DFT results

r2SCAN+D4 gives the (11-20) surface of MgCd2STe2 (P3m1) (4.4 Å film) an electron affinity χ of 3.29 eV.

r2SCAN+rVV10 gives the point defect Nb_Ta in Sr2ScTaO6 (C2/m) (site fraction 1/4) a calculated largest E_g near the Fermi energy of 3.719 eV and a calculated occupied-unoccupied gap of 3.719 eV.

vdW-DF3-opt2 gives a sheet of HfZrS2Se2 (Cm) (2 layers) an ionization potential (IP) of 6.02 eV.

GAM predicts that a Ni3AgSn2Sb(010) slab (Cm) (6.2-Å-thick slab) (remark: doubtful: it includes the strain energy of another functional's geometry) has a surface energy σ of 0.72 J m-2.